{"formula": "Sn₂GeSiO₈", "sg": "Pmmm, #47", "case": "+0.8% uniaxial deformation along [100]", "xc": "HSE06@PBE", "calculated smallest direct gap [eV]": 2.651}
{"formula": "ZrSSe", "case": "freestanding sheet, +1% in-plane biaxial strain", "xc": "DFT (PBEsol)", "remark": "without LO-TO splitting", "top optical phonon [cm-1]": 313}
{"formula": "Mn₂SeTe", "sg": "P6̄m2, #187", "xc": "PW91", "remark": "doubtful: it includes the strain energy of another functional's geometry", "energy of formation [eV/atom]": -0.26}
{"formula": "TlGaSSe", "sg": "R3m", "xc": "PBE+D3(BJ)", "volume [Å³/atom]": 25.4}
{"formula": "AgInS₂", "sg": "R3̄m, #166", "xc": "DFT-LDA", "energy relative to the I-42d structure [meV/atom]": -6.74}
{"formula": "zinc-blende GaAs", "sg": "F4̄3m, #216", "xc": "DFT (PBEsol)", "shear modulus (Hill average) [GPa]": 41.69, "Young's modulus (Hill average) [GPa]": 104.5, "elastic constant C11 [GPa]": 109.3, "elastic constant C12 [GPa]": 51.32, "elastic constant C44 [GPa]": 53.18, "experiment": "shear modulus 46.6 GPa, Young's modulus 124 GPa, C11 118.1 GPa, C12 54.8 GPa, C44 59.4 GPa (zincblende, single crystal, pure)"}
{"formula": "Li2CdZnF6", "sg": "R3", "xc": "SevenNet-l3i5 (machine-learned potential)", "lowest optical phonon at the zone centre (negative if imaginary) [cm⁻¹]": 110.1}
{"formula": "WMoSe4", "case": "sheet, +0.5% biaxial strain in its plane", "xc": "hybrid DFT (HSE06)", "electron affinity [eV]": 3.58}